Simulation summary

ZrCo4Rh (space group F-43m, No. 216) by r²SCAN → orbital-resolved DOS at EF for Zr 4d (eV⁻¹ per Zr atom) 0.62, orbital-resolved DOS at EF for Co 3d (eV⁻¹ per Co atom) 0.60, orbital-resolved DOS at EF for Rh 4d (eV⁻¹ per Rh atom) 0.33